At the hybrid DFT (HSE06) level, boron at an interstitial site (Bᵢ) in Si (charge 0, spin 1/2, about Cs symmetry, nucleus: Si with 4 Si at 2.34 to 2.35 Å, 3.48 Å from the atom with the most spin, mean of 2 alike) (remark: this charge is never the stable one; the isotropic part lacks core polarization) shows a ²⁹Si principal hyperfine coupling constant (smallest in magnitude) of -23.4 MHz, a ²⁹Si A-tensor principal component of second-largest magnitude of -24.8 MHz and a ²⁹Si HF tensor principal value Aii (largest in magnitude) of -34.1 MHz. According to hybrid DFT (HSE06), an iron-on-silicon substitution (Fe_{Si}) in β-Si₃N₄ in P6₃/m (charge 0, spin 2, about Cs symmetry, nucleus: Si with 4 N at 1.73 Å, 3.05 Å from the atom with the most spin) (remark: the ground state is unsure; the isotropic part lacks core polarization) has a ²⁹Si principal hyperfine coupling constant (smallest in magnitude) of -2.86 MHz, a ²⁹Si A-tensor principal component of second-largest magnitude of -2.97 MHz and a ²⁹Si HF tensor principal value Aii (largest in magnitude) of -4.69 MHz. According to hybrid DFT (HSE06), fluorine at an interstitial site neighboring a silicon vacancy defect (Fᵢ–v_{Si}) in 4H-SiC (4H polytype, charge -1, spin 1, on the hexagonal site of Si, about Cs symmetry, nucleus: Si with 4 C at 1.81 to 1.90 Å, 1.81 Å from the atom with the most spin, mean of 2 alike) (remark: the isotropic part lacks core polarization) has a ²⁹Si principal hyperfine coupling constant (smallest in magnitude) of 13.1 MHz, a ²⁹Si A-tensor principal component of second-largest magnitude of 13.5 MHz and a ²⁹Si HF tensor principal value Aii (largest in magnitude) of 14.0 MHz.